According to r2SCAN, Y2Pt2Cu (Immm) has a shortest Pt–Cu bond length of 2.60 Å and a shortest Y–Pt bond length of 2.89 Å. According to r2SCAN, Zr2Au3 (No. 129) has a shortest Zr–Au bond length of 2.89 Å and a shortest Au–Au bond length of 2.90 Å. At the r2SCAN level, Fr2Sn(NH2)6 (No. 147) shows a shortest N–H bond length of 1.02 Å, a shortest Sn–N bond length of 2.19 Å and a shortest Fr–N bond length of 3.26 Å. According to r2SCAN, Fe4RhPd (No. 216) has a shortest Fe–Fe bond length of 2.38 Å, a shortest Fe–Pd bond length of 2.80 Å and a shortest Fe–Rh bond length of 2.80 Å. At the r²SCAN+rVV10 level, Ba5SnBi2 (No. 62) shows a shortest Ba–Sn bond length of 3.34 Å and a shortest Ba–Bi bond length of 3.65 Å. At the r2SCAN level, LaPtAl3 (No. 107) shows a shortest Pt–Al bond length of 2.47 Å and a shortest La–Al bond length of 3.22 Å. According to r2SCAN, Y5RhGa2 (No. 55) has a shortest Y–Rh bond length of 2.73 Å and a shortest Y–Ga bond length of 3.04 Å. At the r2SCAN level, SrCa3Pd8 (No. 160) shows a shortest Pd–Pd bond length of 2.71 Å, a shortest Ca–Pd bond length of 3.14 Å and a shortest Sr–Pd bond length of 3.20 Å.